DFT results

Compound & Space group & Case & Method & Remark & Surface energy γ [J/m²] \\
\hline
A15 triniobium aluminide & - & (210) slab & DFT-r2SCAN & - & 2.2 \\
Cd$_3$ZnSe$_4$ & P$\bar{4}$3m & (110) slab & r2SCAN+rVV10 & - & 0.5 \\
Tm$_2$TeO$_6$ & P4$_2$/mnm & (110) slab & DFT-r2SCAN & - & 1.4 \\
Ti$_2$NbSn & Cmcm & (130) slab & DFT-PBEsol & - & 2.0 \\
MoTeSe & P$\bar{3}$m1 & (0001) slab & r2SCAN+rVV10 & - & 0.2 \\
brownmillerite dicalcium aluminate & - & (010) slab & r2SCAN+rVV10 & - & 1.8 \\
SrRhCd & P2$_1$/c & (010) slab & DFT-r2SCAN & - & 0.8 \\
Ba2Ca(BO3)2 & C2/m & (001) surface & DFT-r2SCAN & - & 0.4 \\
BaTa2O6 & Pbam & (010) surface & DFT-r2SCAN & - & 0.9 \\
LaAg$_2$Sb$_2$ & P4/nmm & (111) slab & r2SCAN+rVV10 & - & 0.6 \\
KPbBP$_2$O$_8$ & Cc & (100) slab & DFT-r2SCAN & - & 0.5 \\
ditantalum silicide (Ta$_2$Si) & I4/mcm & (101) slab & DFT-r2SCAN & - & 2.8 \\
purple plague (AuAl2) & Fm-3m & (100) surface & DFT-r2SCAN & - & 1.6 \\
InSe2 & C2/m & (001) surface & r2SCAN+rVV10 & - & 0.1 \\
perovskite SrIrO3 & Pnma & (110) surface & DFT-r2SCAN & - & 1.2 \\
iron distannide (FeSn$_2$) & P6$_2$22 & (0001) slab & DFT-r2SCAN & - & 0.7 \\
LiRhSnO$_4$ & Imma & (031) slab & DFT-r2SCAN & may be polar & 1.3 \\
MgCd$_2$Se$_3$ & Imm2 & (132) slab & DFT-r2SCAN & - & 0.4 \\
BaSn$_2$ & P$\bar{3}$m1 & (0001) slab & DFT-r2SCAN & - & 0.7 \\
CaCd7O8 & P-6m2 & (11-20) surface & DFT-r2SCAN & - & 0.9 \\
NbW$_5$ & Cmmm & (110) slab & r2SCAN+rVV10 & - & 4.0 \\
Nd$_4$Cu$_2$O$_7$ & C2/m & (101) slab & r2SCAN+U+rVV10 & - & 1.1 \\
CuAu-type copper indium sulfide & - & (001) slab & DFT-r2SCAN & may be polar & 1.2 \\
Sc$_3$MgRu$_4$ & Im$\bar{3}$m & (110) slab & DFT-r2SCAN & - & 1.9 \\
Ga$_2$GeO$_5$ & P$\bar{1}$ & (011) slab & DFT-r2SCAN & - & 1.1 \\
MgBeSn2P4 & I-4 & (123) surface & DFT-r2SCAN & may be polar & 1.0 \\
Zr$_4$C$_3$N & R$\bar{3}$m & (01$\bar{1}$8) slab & DFT-r2SCAN & - & 1.7 \\
Sr$_2$Ga$_2$O$_5$ & Pbca & (100) slab & DFT-r2SCAN & - & 1.0 \\
Be$_2$Sn$_2$AsP$_3$ & C2 & (101) slab & r2SCAN+rVV10 & - & 1.1 \\
GdFe$_4$B & P6/mmm & (11$\bar{2}$3) slab & DFT-r2SCAN & - & 2.3 \\
YPd$_2$Al$_3$ & P6/mmm & (11$\bar{2}$0) slab & DFT-r2SCAN & - & 1.6 \\
CaAl$_2$As$_2$O$_7$ & R32 & (0001) slab & DFT-r2SCAN & - & 0.8 \\